Calculated properties

HSE06 predicts that the B_{Si}–S_{Si} center in diamond cubic Si (Fd-3m, no. 227) (charge 0, spin 1/2, about C3v symmetry, nucleus: S with 3 Si at 2.32 to 2.33 Å, part of the defect, 3.06 Å from the atom with the most spin) (remark: probably depends on the cell's size; the isotropic part lacks core polarization) has a ³³S A-tensor eigenvalue with the smallest absolute value of 143 MHz, a ³³S principal hyperfine coupling constant of intermediate magnitude of 145 MHz and a largest-magnitude principal component of A(³³S) of 145 MHz.